Calculated properties

Al₂RuB₆ (R3̄m), ordered, space group R3̄m, 42% unlike pairs by r²SCAN → density of states within about 0.4 eV of the Fermi energy 0.271 states/eV per atom, energy relative to the R3̄m ordering with 67% unlike pairs -17.39 meV atom⁻¹
1T'-MoTe₂, -1% strain applied along the [010] axis by rev-vdW-DF2 → density of states within about 0.4 eV of the Fermi energy 0.379 states/eV per atom, strain-induced change in total energy 0.574 meV atom⁻¹, uniaxial stress (tension positive) -0.662 GPa
ordered NbWS₀.₅Se₃.₅ (P3m1), under an applied pressure of 8 GPa by PBE+D3(BJ) → density of states within about 0.4 eV of the Fermi energy 0.387 states/eV per atom
V₃TaO₈ (Cmmm) by PBE → density of states within about 0.4 eV of the Fermi energy 0.444 states/eV per atom, spin polarisation in the vicinity of the Fermi level 96.56 %, maximum atom-resolved spin moment 1.094 μB
NiTi₃Si₈ (Cmmm) by revPBE → density of states within about 0.4 eV of the Fermi energy 0.486 states/eV per atom
NiPtTa₂Si₂ (P2₁/m) by PBEsol → density of states within about 0.4 eV of the Fermi energy 0.451 states/eV per atom
Sn₂CoFe (P6/mmm), +3.6% (0001) biaxial strain, out-of-plane dimension fixed by PBE → density of states within about 0.4 eV of the Fermi energy 0.873 states/eV per atom, spin polarisation in the vicinity of the Fermi level -10.34 %, maximum atom-resolved spin moment 2.200 μB, mean in-plane normal stress in the tension-positive convention 8.336 GPa
monoclinic CoSb2 (P21/c), +1% uniaxial strain along [100], other dimensions held by PBE → density of states within about 0.4 eV of the Fermi energy 0.323 states/eV per atom, strain-induced change in total energy 1.166 meV atom⁻¹, uniaxial stress (tension positive) 1.901 GPa
VHf₂N₃ (P3̄m1), ε_biax = +2.4% in the (112̄0) plane by PBEsol → density of states within about 0.4 eV of the Fermi energy 0.483 states/eV per atom, strain-induced change in total energy 15.35 meV atom⁻¹, mean in-plane normal stress in the tension-positive convention 10.23 GPa
ordered ZrAs₁.₂₅P₀.₇₅ (Pm) by revPBE → density of states within about 0.4 eV of the Fermi energy 0.184 states/eV per atom
Nb2WMoS8 (Pmm2) by r²SCAN (remark: doubtful: the average over energy may be far from the value at the Fermi level itself, and can even change the other way) → density of states within about 0.4 eV of the Fermi energy 0.413 states/eV per atom
ZrHfAl₄C₅ (R3m), ε_biax = +1.2% in the (0001) plane by vdW-DF2 → density of states within about 0.4 eV of the Fermi energy 0.151 states/eV per atom
Pb₅SnC₄Ge₂ (P3m1), under an applied pressure of 1 GPa by PBEsol → density of states within about 0.4 eV of the Fermi energy 0.243 states/eV per atom
NbHf₂Pb₃O₉ (P4/mmm) by LAK (remark: doubtful) → density of states within about 0.4 eV of the Fermi energy 0.207 states/eV per atom
SnSi11 (P3m1), on the lattice of GeSi11 by PBEsol → density of states within about 0.4 eV of the Fermi energy 0.084 states/eV per atom
PtCo7Ge7Si (Cm), -2% biaxial strain in the (010) plane by r²SCAN+rVV10 (remark: doubtful) → density of states within about 0.4 eV of the Fermi energy 0.539 states/eV per atom